r2SCAN run on orthorhombic MnAl6, uniaxial [001] strain of -2.25% finished: longest distance from Mn to its first shell of neighbours = 2.632 Å, mean transverse strain = 0.590 %
PBEsol run on Mn5B2 (space group C2/c), +2% uniaxial strain along [010] finished: longest distance from Mn to its first shell of neighbours = 2.128 Å, mean transverse strain = -0.630 %